Formula & Space group & System & Functional & Adsorption energy of whole NH3 in r2SCAN [eV] \\
\hline
SnZn$_{2}$Zr & P4/mmm, No. 123 & (111) facet & r²SCAN & -1.00 \\
chervetite (V$_{2}$Pb$_{2}$O$_{7}$) & - & (001) facet & r²SCAN & -0.49 \\
Fe$_{2}$ZrP$_{12}$ & C2/c, No. 15 & (10$\bar{1}$) facet & r²SCAN & -0.82 \\
Cu$_{15}$Ge$_{4}$ & I$\bar{4}$3d, No. 220 & (111) facet & r²SCAN & -1.03 \\
Sc$_{5}$Ge$_{2}$ & C2/c, No. 15 & (20$\bar{1}$) facet & r²SCAN & -1.31 \\
Pb$_{4}$Na$_{15}$ & I$\bar{4}$3d, No. 220 & (110) facet & r²SCAN & -0.55 \\
Ti3NbIn2 & Cmmm & (010) surface & r²SCAN & -1.09 \\
Yb3Ge5 & P-62m & (11-21) surface & r²SCAN & -0.99 \\